Simulation summary

HISS predicts that YZn12 (space group C2/m, monoclinic) has an electronic DOS in a window of about ±0.4 eV centered on the Fermi energy of 0.177 states/eV per atom. PBEsol predicts that NbMnRuIr (space group F-43m, cubic) has an electronic DOS in a window of about ±0.4 eV centered on the Fermi energy of 0.498 states/eV per atom, a spin polarization P close to the Fermi level of 24.66 % and a largest on-site spin moment of 3.698 μB.